DFT results

Crystal; Space group; Theory; Result
RhNb6Ta5; Cmmm; r²SCAN; "interband imaginary permittivity ε″ at 3 eV 16; interband imaginary permittivity ε″ at 5 eV 18"
CdEu; Pm-3m; r²SCAN; "interband imaginary permittivity ε″ at 3 eV 8.8; interband imaginary permittivity ε″ at 5 eV 3.6"
Ba3Si5; Cmcm; r²SCAN; "interband imaginary permittivity ε″ at 0.5 eV 15; interband imaginary permittivity ε″ at 0.75 eV 18; interband imaginary permittivity ε″ at 1 eV 13; interband imaginary permittivity ε″ at 1.25 eV 12; interband imaginary permittivity ε″ at 1.5 eV 11; interband imaginary permittivity ε″ at 2 eV 8.3"
Cu4TiMg2Sc; P4/mmm; r²SCAN; "interband imaginary permittivity ε″ at 0.5 eV 88; interband imaginary permittivity ε″ at 0.75 eV 41; interband imaginary permittivity ε″ at 1 eV 24; interband imaginary permittivity ε″ at 1.25 eV 18; interband imaginary permittivity ε″ at 1.5 eV 14; interband imaginary permittivity ε″ at 2 eV 12"
NiZr2Hf; Cmcm; r²SCAN; "interband imaginary permittivity ε″ at 3 eV 15; interband imaginary permittivity ε″ at 5 eV 8.9"
Ba3GaAlSi2; Imm2; r²SCAN; "interband imaginary permittivity ε″ at 0.5 eV 6.3; interband imaginary permittivity ε″ at 0.75 eV 7.5; interband imaginary permittivity ε″ at 1 eV 11; interband imaginary permittivity ε″ at 1.25 eV 12; interband imaginary permittivity ε″ at 1.5 eV 12; interband imaginary permittivity ε″ at 2 eV 12"
In3Ca2; Fdd2; r²SCAN; "interband imaginary permittivity ε″ at 3 eV 10; interband imaginary permittivity ε″ at 5 eV 4.6"
BaNiAuP; P4/nmm; r²SCAN; "interband imaginary permittivity ε″ at 3 eV 5.7; interband imaginary permittivity ε″ at 5 eV 6.1"
Ga3PdZr2; P63/mmc; r²SCAN; "interband imaginary permittivity ε″ at 0.5 eV 59; interband imaginary permittivity ε″ at 0.75 eV 40; interband imaginary permittivity ε″ at 1 eV 35; interband imaginary permittivity ε″ at 1.25 eV 31; interband imaginary permittivity ε″ at 1.5 eV 22; interband imaginary permittivity ε″ at 2 eV 18"
AlRhRuSc; Pmmm; r²SCAN; "interband imaginary permittivity ε″ at 3 eV 12; interband imaginary permittivity ε″ at 5 eV 12"
SnNbZr2; P4/mmm; r²SCAN; "interband imaginary permittivity ε″ at 0.5 eV 48; interband imaginary permittivity ε″ at 0.75 eV 40; interband imaginary permittivity ε″ at 1 eV 41; interband imaginary permittivity ε″ at 1.25 eV 32; interband imaginary permittivity ε″ at 1.5 eV 27; interband imaginary permittivity ε″ at 2 eV 23"
ZnRh4Ti3; P4/mmm; r²SCAN; "interband imaginary permittivity ε″ at 3 eV 27; interband imaginary permittivity ε″ at 5 eV 11"